gas-phase dissociative ionization e⁻ + SiH3(CH2tBu) → SiH2(CH2tBu)⁺ + H + 2 e⁻; ωB97M-V//ωB97X-D3(BJ) (remark: not checked against measurements); 0 K thermochemical threshold energy: 10.55 eV
neutral H loss channel in DEA to gaseous CH2FCHF2 leaving CH2FCF2⁻ as a loosely bound complex, parent molecule: 1,1,2-trifluoroethane; CCSD(T)//ωB97X-D3(BJ) (remark: not checked against measurements); 0 K thermochemical threshold energy: 2.07 eV
reaction COI2(g) + e⁻ → CI2⁺(g) + O⁻(g) + e⁻; B2GP-PLYP-D3(BJ)//ωB97X-D3(BJ) (remark: not checked against measurements); 0 K thermochemical threshold energy: 13.98 eV
Br⁺ fragment ion production via e⁻ + SiFClBr2 → SiFClBr + Br⁺ + 2e⁻ in the gas phase; B2GP-PLYP-D3(BJ)//ωB97X-D3(BJ) (remark: not checked against measurements); 0 K thermochemical threshold energy: 15.60 eV
gas-phase dissociative ionization e⁻ + Ru(allyl)Cl(CO)2 → Ru(allyl)Cl(CO) + CO⁺ + 2 e⁻; r²SCAN-D4//ωB97X-D3(BJ) (remark: not checked against measurements); 0 K thermochemical threshold energy: 15.18 eV
Br-loss channel forming FeBr(CO)⁻ in DEA to gaseous FeBr2(CO); CCSD(T)//ωB97X-D3(BJ) (remark: not checked against measurements); 0 K thermochemical threshold energy: 1.30 eV
the gas-phase dissociative ionization e⁻ + Sc(SiH3)Cl2 → Sc(SiH3)Cl⁺ (rearranged) + Cl + 2 e⁻; CCSD(T)//ωB97X-D3(BJ) (remark: not checked against measurements); 0 K thermochemical threshold energy: 11.93 eV
the gas-phase dissociative electron attachment e⁻ + InH(OMe)2 → In(OMe)2⁻ + H; r²SCAN-D4//ωB97X-D3(BJ) (remark: not checked against measurements); 0 K thermochemical threshold energy: 0.26 eV
CrF2 + O⁻ channel of DEA to gaseous CrOF2; ωB97M-V//ωB97X-D3(BJ) (remark: not checked against measurements; unsure, as CCSD(T) disagrees); 0 K thermochemical threshold energy: 3.11 eV
Cl-loss channel forming MoO2F⁻ in DEA to gaseous MoO2FCl; r²SCAN-D4//ωB97X-D3(BJ) (remark: not checked against measurements); 0 K thermochemical threshold energy: 2.37 eV
the gas-phase dissociative electron attachment e⁻ + SeCl(OEt) → Se(OEt)⁻ + Cl; r²SCAN-D4//ωB97X-D3(BJ) (remark: not checked against measurements); 0 K thermochemical threshold energy: 0.94 eV
gas-phase dissociative ionization e⁻ + Ta(OEt)5 → Ta(OEt)4⁺ + OEt + 2 e⁻; B2GP-PLYP-D3(BJ)//ωB97X-D3(BJ) (remark: not checked against measurements; a structure keeps a stray imaginary mode); 0 K thermochemical threshold energy: 8.73 eV
dissociative ionization of gaseous Ni(OH) by electron impact yielding Ni⁺ + OH + 2 e⁻; PBE0-D3(BJ)//ωB97X-D3(BJ) (remark: not checked against measurements; the double hybrid and the other functionals disagree); 0 K thermochemical threshold energy: 11.06 eV
the gas-phase dissociative electron attachment e⁻ + ZrCl(OMe)2 → Zr(OMe)2 + Cl⁻; B2GP-PLYP-D3(BJ)//ωB97X-D3(BJ) (remark: not checked against measurements; a ground state's spin is unsure); 0 K thermochemical threshold energy: 2.01 eV
gas-phase dissociative electron attachment e⁻ + EtNH2 → CH3CHNH2 + H⁻, parent molecule: ethylamine; PBE0-D3(BJ)//ωB97X-D3(BJ) (remark: not checked against measurements); 0 K thermochemical threshold energy: 3.10 eV
ZrBr3 + Cl⁻ channel of DEA to gaseous ZrClBr3; B2GP-PLYP-D3(BJ)//ωB97X-D3(BJ) (remark: not checked against measurements); 0 K thermochemical threshold energy: 1.44 eV